{"compound": "Ca6C32F7", "space_group": "R3", "method": "r²SCAN", "bulk elastic modulus [GPa]": 98}
{"compound": "CuAl2SnSiAs5", "space_group": "Cm", "system": "neutral Cu vacancy", "method": "r²SCAN", "vacancy-induced change in total magnetic moment [Bohr magnetons]": 0.00}
{"compound": "ZnSnP2", "space_group": "P-42c", "experiment": "ZnSnP2 (I-42d): band gap 1.66 eV", "method": "HSE", "theoretical VBM–CBM gap [eV]": 1.30}
{"compound": "Y4Te4S", "space_group": "I4/m", "method": "r²SCAN", "magnetization M [μB per atom]": 0.00}
{"compound": "Y2La4O9", "space_group": "C2/m", "method": "r²SCAN", "ρ [g/cc]": 6.28, "energy relative to competing phases [meV per atom]": 41, "cohesion energy [eV per atom]": 7.00}
{"compound": "zircon-type TaBO4", "system": "H at an interstitial site (H_i)", "method": "r²SCAN", "remark": "may include the filling of a band", "interstitial hydrogen binding energy [eV]": -2.30}
{"compound": "TaHf2Mg2LiN6", "space_group": "Fddd", "method": "GGA-PBEsol", "theoretical VBM–CBM gap [eV]": 0.44}
{"compound": "Lu3YN4", "space_group": "P63/mmc", "method": "r²SCAN", "shear modulus [GPa]": 63, "Young's modulus (Y) [GPa]": 165}
{"compound": "Sn3CuNi16GePTeSe", "space_group": "Imm2", "method": "r²SCAN", "enthalpy of formation [eV per atom]": -0.20}
{"compound": "Ga3ZnNb5", "space_group": "P6_3/mcm", "method": "r²SCAN", "shear modulus [GPa]": 87, "Young's modulus (Y) [GPa]": 224}
{"compound": "OsSc2", "space_group": "Pnma", "system": "He at an interstitial site (He_i)", "method": "r²SCAN", "interstitial helium binding energy [eV]": -2.19, "volume change on inserting one He atom [Å3]": 6.4, "ΔM_tot of the cell on adding one He atom [Bohr magnetons]": 0.00}
{"compound": "NdLi3As2", "space_group": "P-3m1", "method": "HSE", "remark": "4f levels left out", "theoretical direct gap E_g^dir [eV]": 1.37, "theoretical band gap with SOC [eV]": 0.46}